Computed values

MACE-MPA-0+D3(BJ) (machine-learned potential) run on GaSrCsCl6 (space group P312, no. 149) finished: formation enthalpy = -1.98 eV atom⁻¹